First-principles data

- LiFeTiO4 (space group P212121): r2SCAN+U (remark: the magnetic order is undecided) maximum local magnetic moment 3.92 μ_B, net magnetization 0.00 T, energy gain of the FM state over the most stable alternative spin configuration -100 meV per magnetic atom [expt.: LiFeTiO4 (spinel, Fd-3m): saturation moment per atom = 0.02 μB (quenched from 1000 °C)]
- Gd6O7NF (space group Cm): DFT-r2SCAN maximum local magnetic moment 6.86 μ_B, net magnetization 0.00 T, energy gain of the FM state over the most stable alternative spin configuration -4 meV per magnetic atom